Computed values

Pt-Ti-Ga compound PtTiGa (P6_3/mmc, No. 194)
functional: DFT (r2SCAN)
average volume per atom: 15 Å3/atom

LaYCu2S4 (P-3m1), -0.75% biaxial strain in the (11-20) plane
functional: PET-OMat-S+D3(BJ) (machine-learned potential)
average volume per atom: 27 Å3/atom

Mn2Fe2N (manganese iron nitride) (P4/mmm, No. 123)
functional: hybrid DFT (HSE06)
DOS within ~0.4 eV of E_F: 0.215 states/eV per atom
spin polarization near E_F: -58.59 %
maximum local spin moment: 3.521 Bohr magnetons
ΔE_mix vs. Pm-3m Mn4N and Pm-3m Fe4N: -102.4 meV per atom

PbHg3Te4 (P-43m)
functional: DFT (PBEsol)
polycrystalline shear modulus in the Voigt-Reuss-Hill approximation: 4.08 GPa
E_VRH: 11.81 GPa
elastic constant C11: 43.48 GPa
elastic constant C12: 33.44 GPa
elastic constant C44: 3.56 GPa
Poisson's ratio from the Hill-averaged bulk and shear moduli: 0.447

Cu7P (copper phosphide) (Fm-3m, No. 225)
functional: GFN1-xTB (tight binding)
polycrystalline P-wave velocity: 3.982 km/s
shear sound speed (polycrystalline): 1.581 km/s
elastic Debye temperature θ_D: 223.0 K

MgYPt2Si2 (magnesium yttrium platinum silicide) (P-3m1, No. 164)
functional: DFT (PBEsol)
intrinsic resistivity at 300 K: 22 μΩ cm

Nb3Mo2WB6 (C2)
functional: hybrid DFT (HSE06)
DOS within ~0.4 eV of E_F: 0.296 states/eV per atom

BiTeS (P1, No. 1)
functional: DFT (r2SCAN)
highest Γ-point phonon frequency of the simulation cell: 329.5 1/cm